DFT results

- amorphous oxide of In and Zn in the atomic ratio 1:2, O atom (neighbours Zn at 1.95 Å (which has 5 O), Zn at 1.95 Å (4 O), Zn at 2.01 Å (5 O), In at 2.11 Å (5 O); 3.52 Å from the defect) at an O vacancy holding one H (charge +1; as H on metal; the missing O was bonded to 1 In and 3 Zn; nearest metals Zn at 1.7 Å, Zn at 2.0 Å, Zn at 2.3 Å, In at 2.8 Å and In at 3.1 Å): r2SCAN (remark: such values missed their lab check; a learned potential made the glass; includes a lasting rearrangement of the glass) quadrupole coupling C_Q of ¹⁷O -2.35 MHz, field-gradient asymmetry η 0.83
- interstitial fluorine in the (112)[11̄0] symmetrical tilt boundary of θ-phase CuAl₂, with 1.21 solute atoms per square nanometre: r2SCAN (remark: not checked against measurements; may include another fault beside the boundary; a lower structure may exist) segregation energy from the same sort of site in bulk CuAl2 (negative if bound) (most stable site) -0.37 eV
- Al/H co-substituted tetragonal HfO₂ of space group P42/nmc, with Al on 6.25% of cation sites and H on 3.12% of anion sites, relaxed lattice parameters and positions (zero stress), one Hf₃₀Al₂O₆₂H₂ SQS, no configurational averaging: HSE06 (remark: not checked against measurements; the tetragonal cell is distorted, and is tetragonal only on average) calculated band gap (counting any defect levels) 6.14 eV
- hexagonal Ru [P6₃/mmc], cobalt as a solute on the (0001) face, unreconstructed vicinal (011̄9), alternating A/B steps, avg. terrace width 10.5 Å, substitution site: edge Ru of close-packed A step (square microfacet), 1 Co/8.1 Å of step: PBEsol height above the unrelaxed step edge -0.19 Å, offset from the unrelaxed step edge towards the lower terrace -0.19 Å, shortest Co-Ru distance 2.44 Å
- CO adsorbed on bare Ni(100), coverage 1.04 per nm², intact: r2SCAN+rVV10 (remark: this method missed its lab check) adsorption energy (negative if bound) -2.15 eV
- GaN(0001), with three Cl for every four top Ga atoms, reaction Ga(Me2amd)* + Cl* + H(Me2amd)(g) → Ga(Me2amd)2* + HCl(g) (Me2amd = N,N'-dimethylacetamidinate) at a top Ga atom (originally bonded to 3 N and 2 Cl), 1.05 nm² cell: RPBE//r2SCAN+rVV10 (remark: not checked against measurements; a state may be metastable; the polar slab has an unscreened field) reaction energy of the ligand's uptake 2.27 eV
- reaction TaH3Cp2(g) + 2 SiH3N(CH3)2(g) → TaSi2(s) + 2 CpH(g) + 2 CH3NCH2(g) + 9/2 H2(g): RPBE//rev-vdW-DF2 (remark: this method missed its lab check, putting depositions too far uphill) electronic reaction energy 1.71 eV, reaction free energy with each gas at 1 bar (200 °C) -2.13 eV, reaction free energy with each gas at 1 bar (300 °C) -2.84 eV, reaction free energy with each gas at 1 bar (400 °C) -3.55 eV
- reaction Ni(iPr-amd)2(g) + 2 SiH4(g) → NiSi2(s) + 2 CH3CH(CH3)NCHCH3(g) + 2 CH3CHCH2(g) + H2(g) + 2 NH3(g), iPr-amd: N,N'-diisopropylacetamidinate: optB88-vdW//rev-vdW-DF2 (remark: this method missed its lab check, putting depositions too far uphill) electronic reaction energy -1.24 eV, reaction free energy with each gas at 1 bar (200 °C) -4.36 eV, reaction free energy with each gas at 1 bar (300 °C) -5.04 eV, reaction free energy with each gas at 1 bar (400 °C) -5.70 eV
- CoCp2 adsorbed on α-cristobalite SiO2(101) with 4.9 F per nm², molecular adsorption, coverage 0.61 nm⁻²: r2SCAN+rVV10 deformation energy of the surface 0.02 eV, deformation energy of the adsorbate 0.00 eV, interaction energy of the deformed adsorbate and surface -0.49 eV, nonlocal dispersion term of the adsorption energy -0.35 eV
- 4H-SiC [P63mc], interstitial Pt, 4H polytype, neutral, 1e20 defects/cm³, averaged over directions: r2SCAN + T-matrix and Boltzmann transport (remark: this method missed its lab check) lattice thermal conductivity at 300 K (with only the defect's force-constant change, as if it had no mass) 153 W/(m K)
- cubic NbC [Fm3̄m], Ge at the C position: r2SCAN (remark: not checked against measurements) solution energy (against bulk Ge and diamond) 3.73 eV
- HI* dissociation into H* and I* on CO-covered Ir(111) (CO coverage 7.8 nm⁻²), supercell area of 1.03 nm²: r2SCAN+rVV10//rev-vdW-DF2 (remark: the same calculation in rev-vdW-DF2 missed its lab check on clean surfaces' barriers; the layer rearranges into a higher form than its reference, and a lower one may exist; any barrier to entering the layer is left out; the saddle is mainly another motion than the bond's breaking) energy of the transition state relative to the gas-phase reactant -0.47 eV